Simulation summary

BaSrIr2O6 (P3m1)
functional: DFT-r2SCAN
remark: doubtful: the cell and its end members may not have kept one structure
mixing enthalpy with respect to P63mc BaIrO<sub>3</sub> and P63mc SrIrO<sub>3</sub>: 6.330 meV atom⁻¹